First-principles data

According to r2SCAN+rVV10 with HSE06 band edges, monolayer MoS2 on NbS2 (remark: this method failed a lab check: a barrier's change between two contacts, against spectra) has an Ec − EF at the interface of 1.72 eV and an EF − Ev at the interface of 0.358 eV.
According to r2SCAN+rVV10, CaF2-type NiSi2 (110)/orthorhombic BaNb2O6 (010) (remark: this method failed a lab check: work of separation) has a separation work of 0.685 J/m^2.
According to r2SCAN+rVV10, monoclinic TiS3 (10-1)/cubic GaP (110) has a separation work of 0.606 J/m^2, a shortest film–substrate distance of 2.08 Å and an interface dipole potential of 0.510 eV.
At the r2SCAN+rVV10 level, hexagonal PtSb (10-11)/cubic TiN (100) shows a separation work of 2.02 J/m^2, a shortest film–substrate distance of 2.05 Å and a CPD of 2.15 eV.
According to r2SCAN with HSE06 band edges, the interface between Ru and CdSe (000-1) (remark: this method failed a lab check: a barrier's change between two contacts on one III–V crystal; this method failed a lab check: a barrier's change between two nitrides or other such compounds on Si or Ge) has an Ec − EF at the interface of 0.251 eV and an EF − Ev at the interface of 1.16 eV.
At the r2SCAN+rVV10 with HSE06 band edges level, body-centered cubic Na (110)/monoclinic Ta2O5 (111) (remark: this method failed a lab check: a barrier's change between two metals on one substrate) shows an Ec − EF at the interface of 0.323 eV and an EF − Ev at the interface of 4.36 eV.
According to HSE06 with spin–orbit coupling, CdSe/Zn0.125Cd0.5625Mg0.3125Se on Zn0.125Cd0.875Se(001) has a conduction-band offset (Zn0.125Cd0.5625Mg0.3125Se minus CdSe) of 0.398 eV, a valence-band offset (CdSe minus Zn0.125Cd0.5625Mg0.3125Se) of 0.220 eV, a calculated Eg(CdSe) of 1.37 eV and a calculated Eg(Zn0.125Cd0.5625Mg0.3125Se) of 1.99 eV.
At the r²SCAN level, the interface between IrSi and InAs (001) shows an interface energy per unit area of 1.01 J/m^2.
According to r2SCAN+rVV10, the Ni (001)/BeO (10−10) (wurtzite type) interface has an interfacial distance of 2.05 Å.
At the r2SCAN+rVV10 with HSE06 band edges level, the orthorhombic Rb2PtS2 (001)/rhombohedral Al2O3 (11-23) interface shows a valence-band offset (Rb2PtS2 minus Al2O3) of 1.98 eV and a conduction-band offset (Rb2PtS2 minus Al2O3) of -3.81 eV.
According to r2SCAN+rVV10 with HSE06 band edges, the distorted antiperovskite Ca3AsN (110)/hexagonal MoSe2 (0001) interface has a valence-band offset (Ca3AsN minus MoSe2) of 1.03 eV and a conduction-band offset (Ca3AsN minus MoSe2) of 1.26 eV.
At the r2SCAN+rVV10 level, hexagonal Hf5Ge3 (10-10)/cubic IrP3 (110) shows a shortest film–substrate distance of 2.50 Å and an interface dipole potential of -1.53 eV.
At the r2SCAN+rVV10 with HSE06 band edges level, the Ta (111)/1L WSi2N4 junction (remark: this method failed a lab check: a barrier's change between two contacts, against spectra) shows an Ec − EF at the interface of 0.107 eV and an EF − Ev at the interface of 2.59 eV.
At the r2SCAN+rVV10 level, Fm-3m NbN(100) on P-4m2 InGaAs2(100) [zincblende (110)] (remark: this method failed a lab check: work of separation) shows a separation work of 1.07 J/m^2.
At the r2SCAN+rVV10 with HSE06 band edges level, the tetragonal CuAlS2 (110)/triclinic In4Sn3O12 (001) interface shows a valence-band offset (CuAlS2 minus In4Sn3O12) of 2.31 eV and a conduction-band offset (CuAlS2 minus In4Sn3O12) of 2.66 eV.
At the r2SCAN+rVV10 level, face-centered cubic Pb (111)/TiO2 (100) (P4_2/mnm) (remark: this method failed a lab check: work of separation) shows a separation work of 0.534 J/m^2.
According to r2SCAN+rVV10 with HSE06 band edges, a BiOCl/Bi2Te3 van der Waals heterostructure (remark: this method failed a lab check: barrier for holes) has a valence-band offset (Bi2Te3 minus BiOCl) of 2.55 eV.
At the r2SCAN+rVV10 with HSE06 band edges level, the cubic GaSb (110)/orthorhombic GeS (100) interface shows a valence-band offset (GaSb minus GeS) of 0.459 eV and a conduction-band offset (GaSb minus GeS) of -0.615 eV.
According to r2SCAN+rVV10, cubic Sr3SnO (100)/tetragonal Hg2GeSe4 (001) has a shortest film–substrate distance of 2.98 Å and an interface dipole potential of -1.47 eV.
At the r2SCAN+rVV10 level, tetragonal Sr2TiO4 (001)/cubic SrTiO3 (100) shows a separation work of 3.00 J/m^2, a shortest film–substrate distance of 1.94 Å and an interface dipole potential of -2.79 eV.
According to r2SCAN+rVV10 with HSE06 band edges, Fm-3m TiN(100) on P3121 BaZnO2(01-12) (remark: this method failed a lab check: a barrier's change between two metals on one substrate) has an Ec − EF at the interface of 0.514 eV and an EF − Ev at the interface of 3.47 eV.
At the r2SCAN+rVV10 level, face-centered cubic Au (100)/tetragonal SmSF (001) shows a shortest film–substrate distance of 2.48 Å and an interface dipole potential of 0.0133 eV.
According to r2SCAN+rVV10 with HSE06 band edges, a PtSSe/Mo0.75W0.25S2 van der Waals heterostructure has a conduction-band offset (PtSSe minus Mo0.75W0.25S2) of 0.153 eV.
At the r2SCAN+rVV10 level, monoclinic TaNbO2N2 (C2/m, No. 12) shows a work of adhesion to Ag(001) (r2SCAN+rVV10) of 0.75 J/m^2, a r2SCAN+rVV10 interfacial energy with Ag(001) of 1.65 J/m^2 and a ratio of work of adhesion to work of cohesion for the interface with Ag(001) (DFT, r2SCAN+rVV10) of 0.29.